First-principles data

tetragonal ScTiAs (#129) / r²SCAN / ω_p 2.43 eV / Fermi-surface rms average of v_F 2.23 ×10⁵ m/s / bulk resistivity × electron mean free path 20.4 ×10⁻¹⁶ Ω m² / ω_p,min 1.69 eV / largest principal plasma frequency 2.73 eV / product of resistivity and electron mean free path along the most favourable axis 16.5 ×10⁻¹⁶ Ω m²
La4Ga2N (I4/mmm) / r²SCAN / number of electrons in occupied 5d states per La atom 1.8 / centroid of the occupied La 5d PDOS (E_F = 0) -1.73 eV / number of electrons in occupied 4f states per La atom 0.2 / centroid of the occupied La 4f PDOS (E_F = 0) -1.57 eV / number of electrons in occupied 4s states per Ga atom 1.3 / centroid of the occupied Ga 4s PDOS (E_F = 0) -5.65 eV